Formula, Space group, Case, Method, Result
In2B3N3Sb2, Cm, at 5 GPa, DFT (r2SCAN), density of states N(E) averaged over approximately EF ± 0.2 eV 0.162 states/eV per atom
WMoNi2, Pmm2, +1.6% biaxial strain in the (100) plane, DFT-PBEsol, d_max from W to its first coordination shell 2.743 angstrom; strain along the (100) plane normal -1.126 %
PtRhAl4, P4/mmm, +3% uniaxial strain along [100], DFT-PBEsol, calculated band-gap energy 0.00 eV
GaAlSb2, P3m1, -, DFT (LDA), unit cell dimension a 4.295 angstrom; c-axis length 7.085 angstrom; mass per unit volume 4.991 g/cm^3; mean nearest-neighbour (NN) spacing 2.634 angstrom
SnGe3, P-4m2, -, DFT-PBEsol, E_form 0.04 eV atom⁻¹
TlCu7O4, C2/m, -, DFT-PBEsol, vt (polycrystal) 0.971 km s⁻¹; Debye temperature from elastic constants 136.5 K
Li2TaNbO6, R3, at 6 GPa, HSE06@PBE, calculated band-gap energy 5.59 eV
CALYO (CaYAlO4), I4mm, -, PBE0@PBE, calculated band-gap energy 6.15 eV
NbW3S8, Pm, -, r²SCAN+D3(BJ), density of states N(E) averaged over approximately EF ± 0.4 eV 0.376 states/eV per atom
GaAlNP, P3m1, -1.2% [11-20] uniaxial strain, DFT-PBEsol, volume 15.4 Å³ per atom
TaPtGe, P4/nmm, at 6 GPa, DFT-PBE, volume 16.7 Å³ per atom
Pb2FeNbO6, P4/mmm, -, DFT-PBEsol, volume 12.5 Å³ per atom